{"formula": "MgZn4S4Te", "sg": "P1", "xc": "HSE06", "remark": "doubtful: it includes the strain energy of another functional's geometry", "ΔH_mix relative to Zn5S4Te (I-4) and Mg5S4Te (I-4) [meV per atom]": 7.596}